DFT results

| Crystal | Symmetry | System | Functional | Result |
|---|---|---|---|---|
| TaWSSe3 | P3m1 | Bi substituting for W (next to 6 Se), 1 in 6 | optB88-vdW | electronic density of states near the Fermi level (within about 0.4 eV) 0.453 states/eV per atom |
| Al5S8 | F-43m | - | MVS | electronic density of states near the Fermi level (within about 0.4 eV) 0.405 states/eV per atom |
| Ca6Mg2N | Fm-3m | - | DFT (LDA) | electronic density of states near the Fermi level (within about 0.4 eV) 0.826 states/eV per atom |
| Ti3CrRu4 | P4/mmm | neutral vacancy on the Cr sublattice, supercell of 32 atoms | DFT-PBEsol | electronic density of states near the Fermi level (within about 0.4 eV) 0.570 states/eV per atom; spin polarization near the Fermi level 11.46 %; maximum local spin moment 1.786 μB |
| ordered Mg0.5Zn0.5Ni2 | F-43m | - | DFT-r2SCAN | electronic density of states near the Fermi level (within about 0.4 eV) 0.904 states/eV per atom |
| CrMn3S6 | R-3 | substitutional Ti impurity at the Mn site (site 2 of 2), 1 out of 9 | r²SCAN+rVV10 | electronic density of states near the Fermi level (within about 0.4 eV) 0.363 states/eV per atom; spin polarization near the Fermi level 90.72 %; total spin magnetic moment of the cell 24 μB; maximum local spin moment 4.170 μB |
| PdZn7 | Fm-3m | neutral O interstitial defect, supercell of 32 atoms | HSEsol | electronic density of states near the Fermi level (within about 0.4 eV) 0.197 states/eV per atom |
| Sb10Se3 | R-3m | substitutional P impurity at the Se site (6-fold site), 1 out of 12 | HSE06+D3(BJ) | electronic density of states near the Fermi level (within about 0.4 eV) 0.105 states/eV per atom |
| Pd12Au3Bi | P4/mmm | substitutional Li impurity at the Pd site (site 3 of 5), 1 out of 24 | SCAN+rVV10 | electronic density of states near the Fermi level (within about 0.4 eV) 0.997 states/eV per atom |
| hexagonal BaFeO3 | - | - | BEEF-vdW | electronic density of states near the Fermi level (within about 0.4 eV) 0.243 states/eV per atom; spin polarization near the Fermi level -80.72 %; maximum local spin moment 3.566 μB |
| Co3Pd2 | P-6m2 | - | DFT-PBEsol | electronic density of states near the Fermi level (within about 0.4 eV) 1.078 states/eV per atom; spin polarization near the Fermi level -55.98 %; G_VRH 82.77 GPa; polycrystalline Young's modulus (Hill) 220.4 GPa; stiffness matrix element C11 349.8 GPa; stiffness matrix element C12 166.3 GPa |
| TiVMo6 | P4/mmm | Zr substituting for V, 1 in 4 | MS1 | electronic density of states near the Fermi level (within about 0.4 eV) 0.666 states/eV per atom |
| La2AgAl7 | P4mm | neutral vacancy on the Ag sublattice, supercell of 40 atoms | rev-vdW-DF2 | electronic density of states near the Fermi level (within about 0.4 eV) 0.384 states/eV per atom |
| YIn3N4 | Pm-3m | C substituting for N (next to 6 In), 25% C | DFT-PBEsol | electronic density of states near the Fermi level (within about 0.4 eV) 0.390 states/eV per atom |
| Y4RuCu2Zn | R-3m | - | mBEEF | electronic density of states near the Fermi level (within about 0.4 eV) 0.636 states/eV per atom |
| Nb2CN | Imm2 | - | LAK | electronic density of states near the Fermi level (within about 0.4 eV) 0.491 states/eV per atom |
| Ti2WPd3Ge3 | Amm2 | neutral Pd vacancy (site 1 of 2), 36-atom cell | HISS | electronic density of states near the Fermi level (within about 0.4 eV) 0.437 states/eV per atom |
| Pt3Ag5 | R-3m | - | r²SCAN+D3(BJ)-ATM+SOC | electronic density of states near the Fermi level (within about 0.4 eV) 0.407 states/eV per atom |
| Ti3VN4 | Cmmm | neutral V vacancy, 32-atom cell | DFT-r2SCAN | electronic density of states near the Fermi level (within about 0.4 eV) 0.435 states/eV per atom |
| La2PtPd5 | Pbam | substitutional Zn impurity at the Pt site, 1 out of 4 | BEEF-vdW | electronic density of states near the Fermi level (within about 0.4 eV) 0.217 states/eV per atom |
| K3ScTa2O9 | P-3m1 | neutral vacancy on the O sublattice (next to 2 Ta), supercell of 30 atoms | vdW-DF | electronic density of states near the Fermi level (within about 0.4 eV) 0.350 states/eV per atom |
| TiTa2Mo3 | P4/mmm | neutral vacancy on the Ti sublattice, supercell of 24 atoms | mBEEF | electronic density of states near the Fermi level (within about 0.4 eV) 1.039 states/eV per atom |
| Ta2Si | I4/mcm | Al substituting for Ta, 1 in 16 | DFT (LDA) | electronic density of states near the Fermi level (within about 0.4 eV) 0.571 states/eV per atom |
| Au6Ag5Ge | C2/m | - | DFT-PBEsol | electronic density of states near the Fermi level (within about 0.4 eV) 0.286 states/eV per atom; G_VRH 22.60 GPa; polycrystalline Young's modulus (Hill) 64.38 GPa; Poisson's ratio ν_H in the Hill approximation 0.424; polycrystalline longitudinal elastic wave velocity v_l 3.420 km s⁻¹; polycrystalline shear wave velocity 1.240 km s⁻¹ |
| Ca2Pd9Sb4 | P-3m1 | neutral vacancy on the Ca sublattice, supercell of 45 atoms | DFT-PBEsol | electronic density of states near the Fermi level (within about 0.4 eV) 0.475 states/eV per atom |
| MnAl | Pm-3m | Pt substituting for Mn, 25% Pt | DFT-r2SCAN | electronic density of states near the Fermi level (within about 0.4 eV) 0.428 states/eV per atom; spin polarization near the Fermi level -29.54 %; total spin magnetic moment of the cell 9.677 μB; maximum local spin moment 3.429 μB |
| Na2IrF6 | P-31m | neutral interstitial Ir, supercell of 27 atoms | DFT-PBEsol | electronic density of states near the Fermi level (within about 0.4 eV) 0.052 states/eV per atom; total spin magnetic moment of the cell 0.000 μB; maximum local spin moment 0.000 μB |
| Ta2NbRu | Fm-3m | - | rev-vdW-DF2 | electronic density of states near the Fermi level (within about 0.4 eV) 0.652 states/eV per atom |
| Pd2TeSe2S | P2_1 | - | DFT-PBEsol | electronic density of states near the Fermi level (within about 0.4 eV) 0.371 states/eV per atom |
| CaLa4Te5 | I4/m | - | MS-PBEl | electronic density of states near the Fermi level (within about 0.4 eV) 0.580 states/eV per atom |
| Y2Pt3Cu | P63/mmc | - | DFT-PBEsol | electronic density of states near the Fermi level (within about 0.4 eV) 0.427 states/eV per atom; G_VRH 68.38 GPa; polycrystalline Young's modulus (Hill) 179.8 GPa; stiffness matrix element C11 285.3 GPa; stiffness matrix element C12 105.5 GPa; stiffness matrix element C13 99.78 GPa |
| Hf4CrN5 | R-3m | neutral vacancy on the N sublattice (site 1 of 3), supercell of 40 atoms | DFT-PBEsol | electronic density of states near the Fermi level (within about 0.4 eV) 0.286 states/eV per atom; spin polarization near the Fermi level -17.09 %; total spin magnetic moment of the cell 7.488 μB; maximum local spin moment 1.819 μB |